First-principles data

compound & symmetry & functional & calculated band gap Eg [eV] \\
\hline
ordered Hf₀.₅Ti₀.₅N & P-3m1, trigonal & r²SCAN & 0.0 \\